{"compound": "the first transition state in the aqueous cleavage of the Mo-O bond of MoO2(OH)-OMoO2OH (a cluster model of MoO3) by HF", "system": "2 further explicit waters, etchant at 1 mol/L, a path on which the metal first binds the new group; at this point: Mo-F forms and H transfer", "method": "ωB97M-V/SMD//B3LYP-D4", "Mo-O Wiberg bond order (bond to the leaving group)": 0.78, "intrinsic atomic orbital charge on the central Mo [e]": 1.93, "intrinsic atomic orbital charge on the leaving O [e]": -0.80, "Mo-F Wiberg bond order (forming bond)": 0.06}
{"compound": "aqueous Mo–O cleavage intermediate of MoO2(OH)-OMoO2OH (cluster model for MoO3) with HF as the attacking reagent", "system": "4 further explicit waters, etchant at 1 mol/L, a path on which the metal first binds the new group; at this point: with the bond whole and a new group other than water on the metal", "method": "ωB97M-V/SMD//B3LYP-D4", "Mo-O Wiberg bond order (bond to the leaving group)": 0.63, "intrinsic atomic orbital charge on the central Mo [e]": 1.93, "intrinsic atomic orbital charge on the leaving O [e]": -0.80, "Mo-F Wiberg bond order (new bond)": 0.57}